First-principles data

Calculations on AgIn3As2Se2 (P-4m2) with HSE06 yield a calculated E_g of 0.5 eV.

With r²SCANh, we obtain for Mg16HfSn7Ge8P32 (I-4, no. 82) a calculated E_g of 2.1 eV.

With HSE06, we obtain for AgGaTeSe (I212121, no. 24) a calculated E_g of 1.3 eV.

With r2SCAN, we obtain for AlAsO3 (R-3, no. 148) a calculated E_g of 4.4 eV.

Calculations on Ti4CN3 (R-3m, no. 166) with PBEsol yield a calculated E_g of 0.0 eV.

Calculations on RbBiSiS4 (P21/c) with G0W0 with spin-orbit coupling yield a calculated E_g of 2.8 eV.

With HSE06, we obtain for Sc3SbO7 (C2221, no. 20) a calculated E_g of 5.2 eV.

With r2SCAN, we obtain for Cd15IrO8Te8 (P1, no. 1) a calculated E_g of 0.1 eV.

With r²SCAN+rVV10, we obtain for CdAu2SiSe2S2 (C2, no. 5) a calculated E_g of 2.1 eV.

With r²SCAN0, we obtain for Y8MoSi7O28 (Cm, no. 8) a calculated E_g of 4.5 eV.

With HSE06, we obtain for RhCd12As23 (P1, no. 1) a calculated E_g of 0.9 eV.

Calculations on Mg2Ga2O5 (Ima2, no. 46) with G0W0 with spin-orbit coupling yield a calculated E_g of 4.7 eV.